First-principles data

According to DFT-PBE, Cd8Rb2As3P3 [P2/m] has an alloy formation enthalpy from the R-3m parent compounds RbCd4As3 and RbCd4P3 of 3.212 meV per atom.